Relaxed structures from a DFT study of BAs (F-43m); in compression along [111]

They can include metastable forms, forms that only their symmetry keeps from distorting, and reference structures, such as a clean host or a free molecule. Many lattices were held, and may come from another functional.

The crystal (BAs), relaxed in r2SCAN with its compressive strain held at 0.8% and its other strains free:
{"group": "R3m", "cell": {"a": 3.387, "c": 8.223}, "sites": [["As", "3a", 0, 0, 0.2502], ["B", "3a", 0, 0, 0.9998]]}

The crystal (BAs), relaxed in r2SCAN with its compressive strain held at 2% and its other strains free:
{"group": "R3m", "cell": {"a": 3.391, "c": 8.124}, "sites": [["As", "3a", 0, 0, 0.2507], ["B", "3a", 0, 0, 0.9993]]}

The crystal (BAs), relaxed in r2SCAN with its compressive strain held at 4% and its other strains free:
{"group": "R3m", "cell": {"a": 3.399, "c": 7.958}, "sites": [["As", "3a", 0, 0, 0.2516], ["B", "3a", 0, 0, 0.9984]]}

The crystal (BAs), relaxed in r2SCAN with its compressive strain held at 6% and its other strains free:
{"group": "R3m", "cell": {"a": 3.409, "c": 7.792}, "sites": [["As", "3a", 0, 0, 0.2527], ["B", "3a", 0, 0, 0.9973]]}

The crystal (BAs), relaxed in r2SCAN with its compressive strain held at 8% and its other strains free:
{"group": "R3m", "cell": {"a": 3.418, "c": 7.626}, "sites": [["As", "3a", 0, 0, 0.2539], ["B", "3a", 0, 0, 0.9961]]}

The crystal (BAs), relaxed in r2SCAN with its compressive strain held at 10% and its other strains free:
{"group": "R3m", "cell": {"a": 3.432, "c": 7.461}, "sites": [["As", "3a", 0, 0, 0.2554], ["B", "3a", 0, 0, 0.9946]]}

The crystal (BAs), relaxed in r2SCAN with its compressive strain held at 12% and its other strains free:
{"group": "R3m", "cell": {"a": 3.446, "c": 7.295}, "sites": [["As", "3a", 0, 0, 0.2571], ["B", "3a", 0, 0, 0.9929]]}

The crystal (BAs), relaxed in r2SCAN with its compressive strain held at 14% and its other strains free:
{"group": "R3m", "cell": {"a": 3.461, "c": 7.129}, "sites": [["As", "3a", 0, 0, 0.2592], ["B", "3a", 0, 0, 0.9908]]}

The crystal (BAs), relaxed in r2SCAN with its compressive strain held at 16% and its other strains free:
{"group": "R3m", "cell": {"a": 3.479, "c": 6.963}, "sites": [["As", "3a", 0, 0, 0.2615], ["B", "3a", 0, 0, 0.9885]]}

The crystal (BAs), relaxed in r2SCAN with its compressive strain held at 18% and its other strains free:
{"group": "R3m", "cell": {"a": 3.499, "c": 6.797}, "sites": [["As", "3a", 0, 0, 0.2641], ["B", "3a", 0, 0, 0.9859]]}

The crystal (BAs), relaxed in r2SCAN with its compressive strain held at 20% and its other strains free:
{"group": "R3m", "cell": {"a": 3.522, "c": 6.632}, "sites": [["As", "3a", 0, 0, 0.2671], ["B", "3a", 0, 0, 0.9829]]}

The crystal (BAs), relaxed in r2SCAN with its compressive strain held at 22% and its other strains free:
{"group": "R3m", "cell": {"a": 3.549, "c": 6.466}, "sites": [["As", "3a", 0, 0, 0.2704], ["B", "3a", 0, 0, 0.9796]]}

The crystal (BAs), relaxed in r2SCAN with its compressive strain held at 26% and its other strains free:
{"group": "R3m", "cell": {"a": 3.688, "c": 6.134}, "sites": [["As", "3a", 0, 0, 0.2812], ["B", "3a", 0, 0, 0.9688]]}

The crystal (BAs), relaxed in r2SCAN with its compressive strain held at 25% and its other strains free:
{"group": "R3m", "cell": {"a": 3.634, "c": 6.217}, "sites": [["As", "3a", 0, 0, 0.2776], ["B", "3a", 0, 0, 0.9724]]}

The crystal (BAs), relaxed in r2SCAN with its compressive strain held at 24.5% and its other strains free:
{"group": "R3m", "cell": {"a": 3.618, "c": 6.259}, "sites": [["As", "3a", 0, 0, 0.2762], ["B", "3a", 0, 0, 0.9738]]}

The crystal (BAs), relaxed in r2SCAN with its compressive strain held at 23.59% and its other strains free:
{"group": "R3m", "cell": {"a": 3.591, "c": 6.334}, "sites": [["As", "3a", 0, 0, 0.274], ["B", "3a", 0, 0, 0.976]]}

The crystal (BAs), relaxed in r2SCAN with its compressive strain held at 24% and its other strains free:
{"group": "R3m", "cell": {"a": 3.603, "c": 6.3}, "sites": [["As", "3a", 0, 0, 0.275], ["B", "3a", 0, 0, 0.975]]}

The crystal (BAs), relaxed in r2SCAN with its compressive strain held at 23.08% and its other strains free:
{"group": "R3m", "cell": {"a": 3.578, "c": 6.376}, "sites": [["As", "3a", 0, 0, 0.2728], ["B", "3a", 0, 0, 0.9772]]}

The crystal (BAs), relaxed in PBEsol with its compressive strain held at 0.8% and its other strains free:
{"group": "R3m", "cell": {"a": 3.374, "c": 8.19}, "sites": [["As", "3a", 0, 0, 0.2503], ["B", "3a", 0, 0, 0.9997]]}

The crystal (BAs), relaxed in PBEsol with its compressive strain held at 2% and its other strains free:
{"group": "R3m", "cell": {"a": 3.378, "c": 8.091}, "sites": [["As", "3a", 0, 0, 0.2508], ["B", "3a", 0, 0, 0.9992]]}

The crystal (BAs), relaxed in PBEsol with its compressive strain held at 4% and its other strains free:
{"group": "R3m", "cell": {"a": 3.387, "c": 7.926}, "sites": [["As", "3a", 0, 0, 0.2518], ["B", "3a", 0, 0, 0.9982]]}

The crystal (BAs), relaxed in PBEsol with its compressive strain held at 6% and its other strains free:
{"group": "R3m", "cell": {"a": 3.397, "c": 7.761}, "sites": [["As", "3a", 0, 0, 0.2529], ["B", "3a", 0, 0, 0.9971]]}

The crystal (BAs), relaxed in PBEsol with its compressive strain held at 8% and its other strains free:
{"group": "R3m", "cell": {"a": 3.409, "c": 7.596}, "sites": [["As", "3a", 0, 0, 0.2543], ["B", "3a", 0, 0, 0.9957]]}

The crystal (BAs), relaxed in PBEsol with its compressive strain held at 10% and its other strains free:
{"group": "R3m", "cell": {"a": 3.423, "c": 7.431}, "sites": [["As", "3a", 0, 0, 0.2559], ["B", "3a", 0, 0, 0.9941]]}

The crystal (BAs), relaxed in PBEsol with its compressive strain held at 12% and its other strains free:
{"group": "R3m", "cell": {"a": 3.437, "c": 7.266}, "sites": [["As", "3a", 0, 0, 0.2579], ["B", "3a", 0, 0, 0.9921]]}

The crystal (BAs), relaxed in PBEsol with its compressive strain held at 14% and its other strains free:
{"group": "R3m", "cell": {"a": 3.454, "c": 7.1}, "sites": [["As", "3a", 0, 0, 0.2601], ["B", "3a", 0, 0, 0.9899]]}

The crystal (BAs), relaxed in PBEsol with its compressive strain held at 16% and its other strains free:
{"group": "R3m", "cell": {"a": 3.471, "c": 6.935}, "sites": [["As", "3a", 0, 0, 0.2627], ["B", "3a", 0, 0, 0.9873]]}

The crystal (BAs), relaxed in PBEsol with its compressive strain held at 18% and its other strains free:
{"group": "R3m", "cell": {"a": 3.492, "c": 6.77}, "sites": [["As", "3a", 0, 0, 0.2657], ["B", "3a", 0, 0, 0.9843]]}

The crystal (BAs), relaxed in PBEsol with its compressive strain held at 20% and its other strains free:
{"group": "R3m", "cell": {"a": 3.515, "c": 6.605}, "sites": [["As", "3a", 0, 0, 0.2689], ["B", "3a", 0, 0, 0.9811]]}

The crystal (BAs), relaxed in PBEsol with its compressive strain held at 24% and its other strains free:
{"group": "R3m", "cell": {"a": 3.592, "c": 6.275}, "sites": [["As", "3a", 0, 0, 0.2776], ["B", "3a", 0, 0, 0.9724]]}

The crystal (BAs), relaxed in PBEsol with its compressive strain held at 22% and its other strains free:
{"group": "R3m", "cell": {"a": 3.547, "c": 6.44}, "sites": [["As", "3a", 0, 0, 0.2729], ["B", "3a", 0, 0, 0.9771]]}

The crystal (BAs), relaxed in PBEsol with its compressive strain held at 26% and its other strains free:
{"group": "R3m", "cell": {"a": 3.707, "c": 6.11}, "sites": [["As", "3a", 0, 0, 0.2866], ["B", "3a", 0, 0, 0.9634]]}

The crystal (BAs), relaxed in RPBE with its compressive strain held at 0.8% and its other strains free:
{"group": "R3m", "cell": {"a": 3.424, "c": 8.315}, "sites": [["As", "3a", 0, 0, 0.2502], ["B", "3a", 0, 0, 0.9998]]}

The crystal (BAs), relaxed in RPBE with its compressive strain held at 2% and its other strains free:
{"group": "R3m", "cell": {"a": 3.429, "c": 8.214}, "sites": [["As", "3a", 0, 0, 0.2507], ["B", "3a", 0, 0, 0.9993]]}

The crystal (BAs), relaxed in RPBE with its compressive strain held at 4% and its other strains free:
{"group": "R3m", "cell": {"a": 3.437, "c": 8.047}, "sites": [["As", "3a", 0, 0, 0.2515], ["B", "3a", 0, 0, 0.9985]]}

The crystal (BAs), relaxed in RPBE with its compressive strain held at 6% and its other strains free:
{"group": "R3m", "cell": {"a": 3.446, "c": 7.879}, "sites": [["As", "3a", 0, 0, 0.2526], ["B", "3a", 0, 0, 0.9974]]}

The crystal (BAs), relaxed in RPBE with its compressive strain held at 8% and its other strains free:
{"group": "R3m", "cell": {"a": 3.457, "c": 7.711}, "sites": [["As", "3a", 0, 0, 0.2539], ["B", "3a", 0, 0, 0.9961]]}

The crystal (BAs), relaxed in RPBE with its compressive strain held at 10% and its other strains free:
{"group": "R3m", "cell": {"a": 3.469, "c": 7.544}, "sites": [["As", "3a", 0, 0, 0.2553], ["B", "3a", 0, 0, 0.9947]]}

The crystal (BAs), relaxed in RPBE with its compressive strain held at 12% and its other strains free:
{"group": "R3m", "cell": {"a": 3.483, "c": 7.376}, "sites": [["As", "3a", 0, 0, 0.2571], ["B", "3a", 0, 0, 0.9929]]}

The crystal (BAs), relaxed in RPBE with its compressive strain held at 14% and its other strains free:
{"group": "R3m", "cell": {"a": 3.5, "c": 7.208}, "sites": [["As", "3a", 0, 0, 0.2592], ["B", "3a", 0, 0, 0.9908]]}

The crystal (BAs), relaxed in RPBE with its compressive strain held at 16% and its other strains free:
{"group": "R3m", "cell": {"a": 3.517, "c": 7.041}, "sites": [["As", "3a", 0, 0, 0.2616], ["B", "3a", 0, 0, 0.9884]]}

The crystal (BAs), relaxed in RPBE with its compressive strain held at 18% and its other strains free:
{"group": "R3m", "cell": {"a": 3.538, "c": 6.873}, "sites": [["As", "3a", 0, 0, 0.2643], ["B", "3a", 0, 0, 0.9857]]}

The crystal (BAs), relaxed in RPBE with its compressive strain held at 20% and its other strains free:
{"group": "R3m", "cell": {"a": 3.561, "c": 6.706}, "sites": [["As", "3a", 0, 0, 0.2674], ["B", "3a", 0, 0, 0.9826]]}

The crystal (BAs), relaxed in RPBE with its compressive strain held at 24% and its other strains free:
{"group": "R3m", "cell": {"a": 3.644, "c": 6.37}, "sites": [["As", "3a", 0, 0, 0.2757], ["B", "3a", 0, 0, 0.9743]]}

The crystal (BAs), relaxed in RPBE with its compressive strain held at 26% and its other strains free:
{"group": "R3m", "cell": {"a": 3.757, "c": 6.203}, "sites": [["As", "3a", 0, 0, 0.2836], ["B", "3a", 0, 0, 0.9664]]}

The crystal (BAs), relaxed in RPBE with its compressive strain held at 22% and its other strains free:
{"group": "R3m", "cell": {"a": 3.598, "c": 6.538}, "sites": [["As", "3a", 0, 0, 0.2712], ["B", "3a", 0, 0, 0.9788]]}

The crystal (BAs), relaxed in RPBE with its compressive strain held at 22.8% and its other strains free:
{"group": "R3m", "cell": {"a": 3.616, "c": 6.471}, "sites": [["As", "3a", 0, 0, 0.273], ["B", "3a", 0, 0, 0.977]]}
